Calculated properties

S10Ta3V (Amm2, no. 38) by r2SCAN (remark: doubtful) -> electron effective mass m* 2.20 m_0
Zr2SnPtS8 (C2/c) by GFN1-xTB (tight binding) (remark: doubtful) -> electron effective mass m* 0.53 m_0
Al4Se3S (R3m) by PBE+D3(BJ) -> electron effective mass m* 0.45 m_0
tetragonal barium metatitanate, under an applied pressure of 7.5 GPa by PBEsol -> electron effective mass m* 0.56 m_0; vs measured: BaTiO3 (P4mm) at ambient pressure: electron mass 6.5 m_e